Simulation summary

α-cristobalite SiO2(101) with 4.9 single silanols per nm², N atom (in C6H17HfN2O; bonded to 2 C and Hf; one of 2 alike) of the adsorbed product of the step O-Hf(NEtMe)3* + H2O → O-Hf(NEtMe)2(OH)* + HNEtMe (earlier: Hf(NEtMe)4 binds at O-H and loses NEtMe as HNEtMe), coverage 0.61 per nm² / PBEsol ΔSCF on r2SCAN+rVV10 geometries (remark: its lab check passed, but had no case like this; the product may have lower forms) / core-level N 1s binding energy (from the vacuum level of the adsorbate-free surface, calibrated to one measured line) 402.90 eV